| crystal | symmetry | system | method | mean atomic volume [Å³ per atom] |
|---|---|---|---|---|
| Bi₆TeSe₅ | P3m1, #156 | (0001) biaxial strain, ε = -1% | PBE+D3(BJ) | 29.6 |